Computed values

compound & case & method & change in zero-point energy from the adsorbed state to the transition state [eV] & ZPVE correction to the saddle-point energy relative to isolated reactants [eV] & ΔZPE of adsorption before reaction [eV] & zero-point energy correction to the reaction energy, from separated reactants to product [eV] \\
\hline
pristine bixbyite Sc2O3(111) surface & ligand transfer O* + Hacac → O-H* + acac*, which hands acac to a top Sc atom (originally bonded to 5 O), simulation cell with a 1.67 nm² cross-section parallel to the surface & r2SCAN+rVV10 & -0.09 & -0.08 & 0.01 & 0.01 \\